Calculated properties

Crystal, Symmetry, Case, Method, Remark, Result
niobium disilicide, No. 180, "nickel incorporated on the silicon sublattice, chemical potentials bounded by the elemental phases or spontaneous vacancy formation, competing compounds not considered", DFT (r2SCAN), not checked against measurements, "Ni impurity formation energy in the Nb-rich limit, referenced to bulk Ni 0.19 eV; Ni impurity formation energy in the Si-rich limit, referenced to bulk Ni 1.00 eV"
non-crystalline In-Zn oxide of metal composition In:Zn = 1:1, -, "random O atom, pristine structure", LAK with a full core hole on r2SCAN geometries, such values missed their lab check; a learned potential made the glass, "dispersion (1 s.d.) of oxygen K-edge X-ray absorption centroids across 56 sites 0.24 eV; mean O K-edge absorption centroid energy of the 3 O atoms bonded to 2 In and 1 Zn (window 528–548 eV, broadening 1 eV, energy scale calibrated to the measured peak of ZnO) 538.29 eV; mean O K-edge absorption centroid energy of the 20 O atoms bonded to 2 In and 2 Zn (window 528–548 eV, broadening 1 eV, energy scale calibrated to the measured peak of ZnO) 538.36 eV; mean O K-edge absorption centroid energy of the 13 O atoms bonded to 3 In and 1 Zn (window 528–548 eV, broadening 1 eV, energy scale calibrated to the measured peak of ZnO) 538.22 eV; normalized first moment of the O K-edge absorption spectrum over 528–548 eV (1 eV broadening, calibrated to the measured ZnO peak, 6-site average for O bound to 4 In) 538.06 eV; mean O K-edge absorption centroid energy of the 8 O atoms bonded to 1 In and 3 Zn (window 528–548 eV, broadening 1 eV, energy scale calibrated to the measured peak of ZnO) 538.36 eV"
"(OH + H)/Si0.5Ge0.5(100) (Si–OH and Ge–H on each dimer, alternate sides of the row)", -, "F atom (bonded to Si of the surface; F-surface Si 1.59 Å) of reacted ClF3 (split into Cl (on Si) and 3 × F (on Si)), 0.82 nm⁻² coverage", HSE06 ΔSCF on r2SCAN+rVV10 geometries, not checked against measurements; one random arrangement of the alloy; other products may be lower, F 1s core-level shift vs. the mean of the 3 F atoms bonded to Cl in gas-phase ClF3 -2.34 eV
N2H4* dissociation to NH2NH* + H* on CH2CHCH2/Ir(111) with 2.9 CH2CHCH2 species/nm², -, simulation cell of 1.03 nm² in the surface plane, optB88-vdW//rev-vdW-DF2, "the same calculation in rev-vdW-DF2 missed its lab check on clean surfaces' barriers; the layer rearranges into a higher form than its reference, and a lower one may exist", reverse activation barrier from the separately adsorbed products 1.02 eV
tantalum disilicide, No. 180, rhenium hopping between interstitial positions, PBEsol on r2SCAN geometries, not checked against measurements, "Em (3D) 1.65 eV; solution energy at the highest saddle point, relative to bulk Re 6.04 eV"
tetragonal P42/nmc phase of HfO2 with selenium on 3.12% of the anion sites, -, fully relaxed Hf32O62Se2 supercell, HSE06 on r2SCAN+rVV10 geometries, "not checked against measurements; the tetragonal cell is distorted, and is tetragonal only on average", calculated VBM–CBM gap (counting any defect levels) 4.05 eV
α-cristobalite SiO2(101) with 4.9 F per nm², -, "N atom (bonded to 2 C and Zr, and to Si of the surface) of intact adsorbed Zr(NMe2)4, coverage 0.61 per nm²", HSE06 ΔSCF on r2SCAN+rVV10 geometries, "its lab check passed, but had no case like this; at best metastable, as a reacted form is lower", "N 1s BE (vs. E_vac of the adsorbate-free surface, one-point calibration to experiment) 405.38 eV"
non-crystalline Ga-Zn oxide of metal composition Ga:Zn = 1:1, -, "Zn atom (neighbours O at 1.92, 1.95 and 1.97 Å; H at 1.63 Å; nearest metal Ga at 3.09 Å; 1.63 Å from the defect) at an O vacancy holding one H (charge -1; as H on metal; the missing O was bonded to 1 Ga and 3 Zn; nearest metals Zn at 1.7 Å, Zn at 1.9 Å, Ga at 2.2 Å, Zn at 2.6 Å and Ga at 3.2 Å)", LAK on r2SCAN geometries, such values missed their lab check; a learned potential made the glass; metals trap two of the electrons, C_Q(⁶⁷Zn) -16.8 MHz; asymmetry parameter of the nuclear quadrupole interaction 0.29
the gas-phase abstraction VOCl3 + CH3 → VOCl2 + CH3Cl, -, -, PBE0-D3(BJ)//ωB97X-D3(BJ), the same calculation in ωB97M-V missed its lab check on activation energies, enthalpic barrier at 298 K from infinitely separated reactants along the doublet reaction path 2.5 kJ/mol
"CdTe:As (F-43m, N_As = 2.3×10²⁰ cm⁻³, 1.56% of Te sites)", -, "periodic impurity array (q = 0), undoped r2SCAN+rVV10 latt. params., w/o SOC", DFT (r2SCAN), the same calculation in HSE06 missed its lab check, "calculated band gap change of the undoped host at the same hole concentration in a jellium background 0.007 eV; upward shift of the absorption onset energy (pristine host, same hole density, uniform neutralising background) 0.168 eV; optical effective mass for the same hole doping modelled by a uniform neutralising background instead of dopants 0.601 m₀; unscreened plasma energy of the undoped host at the same hole concentration with a jellium background 0.720 eV"
non-crystalline In-Ga oxide of metal composition In:Ga = 1:1, -, "O atom (bonded to 2 In and 1 Ga; 3.70 Å from the defect) at an O vacancy (charge +2; the missing O was bonded to 3 In and 1 Ga; nearest metals In at 2.4 Å, In at 2.5 Å, Ga at 2.7 Å, In at 2.7 Å and Ga at 3.2 Å)", DFT (r2SCAN), such values missed their lab check; a learned potential made the glass; the structure isn't a minimum in HSE06, ¹⁷O quadrupole coupling constant (C_Q) 5.44 MHz; asymmetry parameter of the nuclear quadrupole interaction 0.18
non-crystalline Ga-Zn oxide of metal composition Ga:Zn = 1:5, -, "Zn atom (bonded to 3 O; to 4 O without the defect; 2.60 Å from the defect) at an O vacancy (charge +2; the missing O was bonded to 2 Ga and 1 Zn; nearest metals Ga at 2.1 Å, Zn at 2.6 Å, Zn at 3.0 Å, Ga at 3.3 Å and Zn at 3.4 Å)", LAK on r2SCAN geometries, such values missed their lab check; a learned potential made the glass, C_Q(⁶⁷Zn) 49.7 MHz
amorphous phase of In-Ga-Zn-O with 1:3:6 cation stoichiometry, -, "In atom (neighbours O at 2.01, 2.03, 2.07 and 2.11 Å; nearest metal Zn at 2.96 Å), quenched structure 7, no defects", HSE06 ΔSCF on r2SCAN geometries, not checked against measurements; a learned potential made the glass, ΔEB(In 3d) with respect to the pristine-film In average 0.36 eV
Ta diffusion along the coincidence interface of Ru(0001) with Ta-terminated WC-type TaN(0001), -, "lattices matched 16:13 by surface cells, in-plane rotation 13.9°, TaN lattice strained to fit by 2.2% and 2.2%", DFT (r2SCAN), "this method missed its lab check; an idealized interface; metastable, as the host can rebuild around the defect", "energy of substitutional Ta paired with an Ru-site vacancy, relative to the lowest-energy Ta state there 1.35 eV"
a shorted capacitor of polar (Pca21) Hf0.5Zr0.5O2 (111) between Ir(111) electrodes, -, "6 cation planes thick, ordered alloy, fcc Ir strained to fit the film, abrupt single-domain model, polarization counted from cubic fluorite, with 1/2 O added and 1/2 H added for each outermost cation at its top interface, polarized toward the top interface", RPBE on r2SCAN+rVV10 geometries, not checked against measurements, "E⊥ in the film (normal to the film plane, negative if opposing P) 4.2 MV/cm"
HF2⁻/NH4⁺ etching of the Si-H bond of Si(OH)3-H in water, -, "microsolvated by 3 additional H2O, c(preassociated etchant) = 1 mol/L, associative path", ωB97M-V/SMD//B3LYP-D4, this method missed its lab check, reactant complex (RC) electronic energy relative to infinitely separated reactants -53.2 kJ/mol; electronic energy ΔE of the first TS (formation of the silicon-fluorine bond) with the isolated reactants as zero -11.9 kJ/mol; ΔE_elec of the intermediate (adduct) vs. separated reactants -39.4 kJ/mol; electronic energy of TS2 (Si–H bond cleavage and H transfer) relative to separated reactants 1.6 kJ/mol; ΔEel(separated reactants → product complex) -124.5 kJ/mol
an O vacancy near the interface of amorphous Al2O3 on monolayer WSe2, -, "1.7 Å into the amorphous Al2O3 from interface 1, total charge +2, reaction: H in the O vacancy + H on a nearby anion → the vacancy + H2", r2SCAN+rVV10, one path at one site in one model; may include a change elsewhere in the stack; an end point may not be fully relaxed; the reactants have a lower arrangement; not checked against measurements, reaction energy ΔEr (EFS − EIS) -1.15 eV
Si(100)-(2×1):I with one I per dimer atom, -, "etch step (*Si)2(*SiI)SiI + H2O(g) → (*Si)2(*SiI)Si(OH) + HI(g) (H2O replacing I), periodic slab with a lateral area of 1.18 nm²", transition-state theory on RPBE//r2SCAN+rVV10, r2SCAN+rVV10 missed its lab check on barriers; a higher saddle may lie on the way; includes the strain of a crowded layer, log base 10 of the number of barrier crossings per second per open site from the gas at 25 °C and 1 Torr -20.6; log base 10 of the number of barrier crossings per second per open site from the gas at 250 °C and 1 Torr -11.2; log base 10 of the number of barrier crossings per second per open site from the gas at 600 °C and 1 Torr -6.1
"Be-substituted 4H-SiC (P63mc, 2.78% of Si atoms replaced, dopant density 1.3×10²¹ cm⁻³)", -, "r2SCAN cell dimensions of the dopant-free crystal, periodic neutral dopants, h site 4-fold coordinated by C, local point group 3m, spin-orbit effects excluded", TASK on r2SCAN geometries, "the same calculation in HSE06 missed its lab check; another form is close in energy, and other methods may prefer it", "m_opt (pristine host, rigid-band model, equal hole density) 1.07 m₀; ħω_p (unscreened, undoped host in the RBA, equal hole density) 1.86 eV"
non-crystalline In-Zn oxide of metal composition In:Zn = 2:1, -, "In atom (bonded to 5 O; to 6 O without the defect; 2.48 Å from the defect) at an O vacancy (charge 0; the missing O was bonded to 3 In; nearest metals In at 1.7 Å, In at 2.3 Å, In at 2.5 Å, In at 3.0 Å and In at 3.2 Å)", LAK on r2SCAN geometries, "such values missed their lab check, which had only other elements; a learned potential made the glass; the structure isn't a minimum in HSE06", ¹¹⁵In NMR quadrupolar coupling parameter C_Q -300 MHz
CaF2(111) surface, -, "reaction Ca* + 2 F* + 2 HBr(g) → Ca vacancy + CaBr2(g) + 2 HF(g) at a top Ca atom (originally bonded to 7 F), lateral cell area of 1.52 nm²", rev-vdW-DF2//r2SCAN+rVV10, r2SCAN+rVV10 missed its lab check on which materials etch, energy of the overall reaction per atom removed 5.50 eV
V_O + N near the interface of a-SiO2 on a-InGaZnO4, -, "in the amorphous SiO2, 5.6 Å away from interface 1", HISS, one site in one model; a lower state of another sort isn't counted; not checked against measurements, "energy of reaction for passivation, atoms referenced to N2 molecules, Fermi energy at midgap of a-InGaZnO4 (negative = exothermic) 4.37 eV; E_reaction (passivation by NH3, −3/2 H2) at EF = E_midgap of a-InGaZnO4, negative for exothermic 5.60 eV"
non-crystalline InGaZnO4, -, "reaction Ga-O + H2O → Ga-OH + H-O of one molecule with one Ga-O bond, at a typical 1.87 Å Ga–O bond (attacked Ga with CN = 5 to O, leaving O bound to 1 Ga + 2 Zn + 1 In, angles 103°, 106° and 131° to the bond)", rev-vdW-DF2 on r2SCAN+rVV10 geometries, "barely checked against measurements; a learned potential made the glass; other bonds change too; probably about 0.2 eV too low, to judge by coupled cluster on molecules; the search is unsure in glasses with a metal; includes the molecule's move from another atom, where it may react more easily; the attacked bond doesn't fully break", energy barrier relative to the most stable pre-reaction complex at the bond 1.25 eV
zirconium silicate, No. 141, rhenium incorporated on the silicon sublattice, DD-RSH-CAM, -, "r_min(Re–O), charge state q = +3 1.69 angstrom; displacement of Re from the lattice site in charge state +3 0.01 angstrom; r_min(Re–O), charge state q = +2 1.73 angstrom; displacement of Re from the lattice site in charge state +2 0.00 angstrom; r_min(Re–O), charge state q = +1 1.79 angstrom; displacement of Re from the lattice site in charge state +1 0.01 angstrom"